SiH2I2 adsorbed on Si-terminated PtSi(011) (axes b < a < c) precovered with 6.3 Cl per nm², 1.58 nm² cell; rev-vdW-DF2 (remark: the surface itself rearranges); net Bader charge of the adsorbate: 0.03 e; change in work function due to adsorption: 0.08 eV; highest adsorbate normal-mode frequency (harmonic approximation): 2196 cm-1
amorphous In-Ga-Zn oxide (In:Ga:Zn = 3:1:2), O atom (neighbours Zn at 1.94 Å (which has 3 O), Zn at 1.97 Å (4 O), Zn at 1.99 Å (4 O), Zn at 2.00 Å (4 O); 3.18 Å from the defect) at an O vacancy (charge 0; the missing O was bonded to 1 In, 1 Ga and 2 Zn; nearest metals Ga at 1.8 Å, Zn at 1.9 Å, Zn at 2.4 Å, In at 2.5 Å and In at 3.4 Å), 1 eV broadening, energy scale calibrated to ZnO's measured peak; LAK with a full core hole on r²SCAN geometries (remark: not checked against measurements; a learned potential made the glass); σ_peak (O K-edge absorption, 1st of 2 peaks): 1.21 Mb; absolute height of the 2nd of 2 peaks in the oxygen K-edge absorption spectrum: 0.58 Mb
reaction Ti(CH3CH(CH3)O)4* → Ti(CH3CH(CH3)O)3(CH3C(CH3)O)* + H* on N/Ti-terminated TiN(100); RPBE//rev-vdW-DF2 (remark: the barrier may be too low, as DFT didn't follow the whole path); activation barrier relative to the adsorbed reactant: 1.76 eV; ETS − E(gas-phase reactant): 1.43 eV
4H-SiC (P63mc), Cu on Si's site, on the hexagonal site of Si, net spin 2 μB at charge +1 and 3 μB at charge 0; r2SCAN meta-GGA (remark: the spin is unsure; one charge would lose its carrier to a band; this method missed its lab check); donor level (+/0) above Ev: -0.02 eV; donor level (+/0) below Ec: 2.62 eV